a 6-layer stack of BN in Ab Bc Ab Ca Bc Ca stacking (sites lettered from the bottom, anions in capitals) was studied in rev-vdW-DF2 (remark: not checked against measurements; this method probably binds layers somewhat too strongly), where its interlayer adhesion energy per interface equals 21.42 meV/Å².

H2O2* dissociation to OOH* and H* on the Rh(111) surface with 1.9 preadsorbed EtCp ligands per nm² (in-plane cell area 1.57 nm²) was studied in optB88-vdW//rev-vdW-DF2 (remark: the same calculation in rev-vdW-DF2 missed its lab check on clean surfaces' barriers; a reactant or product has no intact minimum), where its forward barrier Ea,fwd, referenced to the adsorbed reactant equals 0.52 eV.

Within r²SCAN, an H interstitial near the Al2SiO5/GaN(0001) interface (interface 1: Ga-polar GaN (0001) vs. amorphous Al2SiO5, site 1.8 Å inside the Al2SiO5, bonded to 1 O when charged +1, to 1 Si when charged -1, Fermi level at the GaN valence-band top, with respect to H2 molecules) (remark: one site in one model; its depth differs with its charge; not checked against measurements) is found to have a defect formation energy in charge state +1 of -1.99 eV.

Lu2Au2In [P4/mbm] was studied in RPBE + Boltzmann transport (remark: the same calculation in r2SCAN missed its lab check; the phonons aren't converged; the lattice has imaginary phonons at 295 K in one or more functionals), where its a-axis phonon-limited resistivity at 673 K equals 120 uOhm cm, its ρph along the c axis at 673 K equals 54.8 uOhm cm and its phonon-limited electrical resistivity at 673 K, averaged over directions equals 85.8 uOhm cm.

Within r2SCAN+rVV10, the Pd_n cluster (n = 3) adsorbed on a 1T-phase HfS2 monolayer (remark: this method missed its lab check; reactions weren't searched for, so a lower one may exist) is found to have a relative energy of the surface-bond-cleaving geometry versus the lowest-lying intact geometry of 0.00 eV.

Within LDA + Kubo-Greenwood on PBEsol geometries, amorphous solid W45Si30N25 (prepared by melt quenching, static atoms) (remark: the same calculation in r2SCAN missed its lab check on glasses; its elements have begun to separate, so it may depend on the cell's size; quenched so fast that a real film may be bonded otherwise; a learned potential made the glass) is found to have a residual electrical resistivity of 249 uOhm cm.

Within harmonic transition-state theory on optB88-vdW//rev-vdW-DF2, IrH(CO)4* → IrH(CO)3* + CO* on NH/Ir(111) (NH precoverage = 5.8 nm⁻²) (in-plane cell area 1.03 nm²) (remark: the same calculation in rev-vdW-DF2 missed its lab check on clean surfaces' barriers; the layer rearranges into a higher form than its reference, and a lower one may exist; an earlier saddle may be higher; may be too fast, as any rise to the separated fragments isn't counted) is found to have a common logarithm of the reaction probability per surface collision from the gas phase at 300 °C, layer blocking not included of 0.0.

Within BEEF-vdW on rev-vdW-DF2 geometries, an ordered monolayer of the thiol C18H38S (R-SH → RS* + H*, R = octadecyl, H* on a surface anion) on bare monoclinic ZrO2(001) (remark: this kind of calculation missed its lab check; at one density or more, includes a rearrangement of the surface) is found to have a surface density that minimises the energy per molecule, of the two values 2.48 and 3.73 of 2.48 molecules/nm².